B3LYP-D4/C-PCM run on the aqueous cleavage of the Si-O bond of Si(C3H7)(OH)2-OSiH3 (a cluster model of a low-k film or a silane's monolayer) by acid hydrolysis with H3O⁺, 3 further explicit waters, etchant at 1 mol/L, associative path (remark: this method missed its lab check; probably too high, as the hydronium must stay beside the bond) finished: Gibbs energy rise at 25 °C (between the two points that set ωB97M-V's barrier) = 100.8 kJ/mol
B3LYP-D4/C-PCM run on F⁻-assisted aqueous reaction Si(OH)3-NHSiH3 + H2O (Si–N cleavage, silicon nitride cluster model), 3 further explicit waters, etchant at 1 mol/L, direct path with no adduct (remark: this method missed its lab check; ωB97M-V's Si-N barriers are far below those from measured etch rates) finished: Gibbs energy rise at 25 °C (between the two points that set ωB97M-V's barrier) = 81.2 kJ/mol
B3LYP-D4/C-PCM run on Ge–H bond cleavage by F⁻ in the germanium cluster model Ge(GeH3)2(OH)–H in aqueous solution, 3 further explicit waters, etchant at 1 mol/L, direct path with no adduct (remark: this method missed its lab check; rough, as its top isn't a saddle; ωB97M-V's barriers for Ge and SiGe are far above those from measured etch rates) finished: Gibbs energy rise at 25 °C (between the two points that set ωB97M-V's barrier) = 159.3 kJ/mol
B3LYP-D4/C-PCM run on HF-induced splitting of VO(OH)2-OVO(OH)2 (V2O5 model cluster) at its V–O bond under aqueous conditions, 3 further explicit waters, etchant at 1 mol/L, a path on which the metal first binds the new group (remark: this method missed its lab check; the metal has fewer neighbors than in many solids, so may react far more easily than its film; the metal may hold too few waters; ωB97M-V's barriers on metals are below measured ones; forms with a further bridge, which can be much lower, were left out) finished: Gibbs energy rise at 25 °C (between the two points that set ωB97M-V's barrier) = 39.5 kJ/mol
B3LYP-D4/C-PCM run on HF-induced splitting of Al(OH)F(H2O)-OAl(OH)2(H2O) (Al2O3 model cluster) at its Al–O bond under aqueous conditions, 3 further explicit waters, etchant at 1 mol/L, a path on which the metal first binds the new group (remark: this method missed its lab check; the metal has fewer neighbors than in many solids, so may react far more easily than its film; the metal may hold too few waters; ωB97M-V's barriers on metals are below measured ones; forms with a further bridge, which can be much lower, were left out) finished: Gibbs energy rise at 25 °C (between the two points that set ωB97M-V's barrier) = 45.2 kJ/mol
B3LYP-D4/C-PCM run on breaking of the Ge-O bond in a cluster model of GeO2, GeCl3-OGeH3, by aqueous H2O2 along a pathway that preserves the latter's O-O bond, 3 further explicit waters, etchant at 1 mol/L, associative path (remark: this method missed its lab check) finished: Gibbs energy rise at 25 °C (between the two points that set ωB97M-V's barrier) = 63.7 kJ/mol
B3LYP-D4/C-PCM run on aqueous-phase scission of the zirconium–oxygen bond in ZrF3-OZr(OH)3 (a molecular model for ZrO2) by the HF2⁻ ion, 3 further explicit waters, etchant at 1 mol/L, a path on which the metal first binds the new group (remark: this method missed its lab check; the metal has fewer neighbors than in many solids, so may react far more easily than its film; the metal may hold too few waters; ωB97M-V's barriers on metals are below measured ones; forms with a further bridge, which can be much lower, were left out) finished: Gibbs energy rise at 25 °C (between the two points that set ωB97M-V's barrier) = 55.7 kJ/mol
B3LYP-D4/C-PCM run on Ge–H bond cleavage by F⁻ in the germanium cluster model GeH(GeH3)2–H in aqueous solution, 1 further explicit water, etchant at 1 mol/L, direct path with no adduct (remark: this method missed its lab check; with so few waters the separated reactants lie too high, so the etchant seems too reactive; ωB97M-V's barriers for Ge and SiGe are far above those from measured etch rates) finished: Gibbs energy rise at 25 °C (between the two points that set ωB97M-V's barrier) = 153.3 kJ/mol
B3LYP-D4/C-PCM run on the aqueous cleavage of the Si-O bond of SiH-O at a corner of the cage Si4O6, whose other corners bear H (a cluster model of hydrogen silsesquioxane) by water, 3 further explicit waters, in pure water, associative path (remark: this method missed its lab check) finished: Gibbs energy rise at 25 °C (between the two points that set ωB97M-V's barrier) = 45.4 kJ/mol
B3LYP-D4/C-PCM run on aqueous Si–F bond cleavage in SiH3-F by H2O with the assistance of HF, 3 further explicit waters, etchant at 1 mol/L, associative path (remark: this method missed its lab check) finished: Gibbs energy rise at 25 °C (between the two points that set ωB97M-V's barrier) = 61.6 kJ/mol
B3LYP-D4/C-PCM run on aqueous cleavage of the Si-O bond of Si(OH)-O at a bridgehead of the cage Si(OSiH2O)3SiH (a cluster model of SiO2) by water, 3 further explicit waters, in pure water, associative path (remark: this method missed its lab check) finished: Gibbs energy rise at 25 °C (between the two points that set ωB97M-V's barrier) = 98.3 kJ/mol
B3LYP-D4/C-PCM run on aqueous Al-N bond-breaking reaction between HF and the [Al(OH)3-NH2]⁻ cluster model of AlN in caustic solution, 3 further explicit waters, etchant at 1 mol/L, a path on which the metal first binds the new group (remark: this method missed its lab check; the metal has fewer neighbors than in many solids, so may react far more easily than its film; the metal may hold too few waters; ωB97M-V's barriers on metals are below measured ones) finished: Gibbs energy rise at 25 °C (between the two points that set ωB97M-V's barrier) = 12.1 kJ/mol
B3LYP-D4/C-PCM run on aqueous cleavage of the Si-Si bond of SiH(OH)-SiH2 in the ring SiH(OH)(SiH2)4 (a cluster model of amorphous silicon) by HF2⁻, 3 further explicit waters, etchant at 1 mol/L, associative path (remark: this method missed its lab check) finished: Gibbs energy rise at 25 °C (between the two points that set ωB97M-V's barrier) = 72.6 kJ/mol
B3LYP-D4/C-PCM run on splitting of the Si(OH)3-OB(OH)2 cluster (borosilicate glass model) at its Si-O linkage by F⁻ in aqueous medium, 3 further explicit waters, etchant at 1 mol/L, associative path (remark: this method missed its lab check) finished: Gibbs energy rise at 25 °C (between the two points that set ωB97M-V's barrier) = 57.3 kJ/mol
B3LYP-D4/C-PCM run on the aqueous cleavage of the Si-O bond of Si(OH)3-OB(OH)2 (a cluster model of borosilicate glass) by acid hydrolysis with H3O⁺, 3 further explicit waters, etchant at 1 mol/L, associative path (remark: this method missed its lab check; probably too high, as the hydronium must stay beside the bond) finished: Gibbs energy rise at 25 °C (between the two points that set ωB97M-V's barrier) = 90.0 kJ/mol
B3LYP-D4/C-PCM run on the aqueous cleavage of the Ge-H bond of GeH(GeH3)2-H (a cluster model of germanium) by water, 4 further explicit waters, in pure water, direct path with no adduct (remark: this method missed its lab check; ωB97M-V's barriers for Ge and SiGe are far above those from measured etch rates) finished: Gibbs energy rise at 25 °C (between the two points that set ωB97M-V's barrier) = 190.9 kJ/mol